Computed values

TiN(111) ending in a complete oxygen layer at the would-be nitrogen sites, with every third O atom bonded to H, reaction Ru(tmm)(CO)3 → Ru(tmm)(CO)2* + CO (Ru(tmm)(CO)3 = tricarbonyl(trimethylenemethane)ruthenium), 0.93 nm² periodic slab, gas held at 10 Pa; transition-state theory on rev-vdW-DF2//r2SCAN+rVV10 (remark: not checked against measurements; with estimated vibrations); E$_a$ for desorption of the gaseous product (Arrhenius, 250 °C) 0.19 eV; lg(k$_{des}$/s⁻¹) for gaseous product desorption, T = 250 °C 11.9